clean TiN(100), one impact of a neutral 25 eV H atom, incident along the normal, aimed at a point 0.1 Å from the highest Ti atom, on a line that passes 0.10 Å from Ti 0.2 Å below the top and 0.10 Å from N 2.2 Å below the top, slab at 0 K / r²SCAN molecular dynamics (remark: not checked against measurements; the pseudopotentials make the closest collision's repulsion too high; one trajectory, not a mean; leaves out the loss to the electrons, which may be larger) / final kinetic energy of the scattered H atom 23.46 eV / ratio of outgoing to incoming kinetic energy for scattered hydrogen 93.8 % / angle of emergence of the backscattered H from the normal 21 degrees / angular deflection of the scattered hydrogen from its initial direction 159 degrees